First-principles data

Sr5O4(O2) (C2/m)
functional: HSEsol
calculated smallest direct band-gap energy E_g,dir: 4.69 eV
density ρ: 5.07 g/cm^3
energy relative to competing phases: 34 meV/atom

Lu2MgS4 (Fd-3m)
functional: HSEsol
calculated smallest direct band-gap energy E_g,dir: 2.76 eV
density ρ: 5.17 g/cm^3
energy relative to competing phases: -2 meV/atom

BaLaAgTe3 (Cmcm)
functional: HSE
calculated smallest direct band-gap energy E_g,dir: 1.84 eV

Ca2Mg2Ta2O9 (P-3c1)
functional: HSE
calculated smallest direct band-gap energy E_g,dir: 6.12 eV
density ρ: 5.82 g/cm^3
energy relative to competing phases: 95 meV/atom